Simulation summary

- hydroxylated m-HfO₂(-111) with 2.3 terminal OH, 2.3 bridging OH and 2.3 H₂O per nm², F atom (bonded to Mo, and to Hf of the surface; accepting an H bond from O; F-Mo 2.01 Å, F-surface Hf 2.40 Å) of intact adsorbed MoF6, surface concentration Γ = 0.76 nm⁻²: r2SCAN+rVV10 (remark: a bond of the surface opens) accepted H-bond length (H···acceptor, O donor) 1.79 Å, height above the topmost non-hydrogen atom of the adsorbate-free surface -0.4 Å